HSE06 predicts that a Bi_Te center (site 4 of 4) in ordered Hg0.25Zn0.75Te in #160 (1 of 16 replaced) (remark: doubtful) has a calculated maximum bandgap in the neighbourhood of the Fermi energy of 0.937 eV, a net spin magnetization integrated over the cell of 0.000 μB and a largest local magnetic moment (spin contribution) of 0.000 μB.